Within evGW0 from r2SCAN, Cs₃ICl₂ (space group P4/mmm) is found to have a minimum direct band gap (evGW0) of 6.86 eV.
zinc-blende beryllium selenide was studied in evGW0 from r2SCAN, where its minimum direct band gap (evGW0) equals 6.54 eV. Experimentally, it has a smallest direct gap of 5.5 eV (zincblende, direct gap at zone centre).
Mg₂SeS (space group R-3m) was studied in evGW0 from r2SCAN, where its minimum direct band gap (evGW0) equals 4.76 eV.
Li2O (space group Fm-3m) was studied in evGW0 from r2SCAN, where its minimum direct band gap (evGW0) equals 9.11 eV.